First-principles data

Calculations on the etch step *RuCl3 + *Cl → RuCl4(g) (the Ru is an adatom, and takes Cl from the terrace) on Ru(0001) with 6.0 Cl per nm² on its terrace (1.01 nm² cell) with r2SCAN+rVV10 yield a QTAIM charge of the reacting Cl atom in the transition state of -0.45 e.
Calculations on the reaction MoO2Cl2 → MoO2Cl* + Cl* at a full inhibitor layer of trichloro(propyl)silane (bound by Si(nPr)Cl3 → SiC3H7* + 3 Cl*; 2.0 per nm²), less one molecule per cell, on bare Mo(110) (1.54 nm² cell) with r2SCAN+rVV10 (remark: an unconfirmed saddle; the inhibitors move aside, over an unknown barrier; the reference layer relaxed to a lower form) yield a Bader net atomic charge of the reacting Cl at the saddle point of -0.58 e.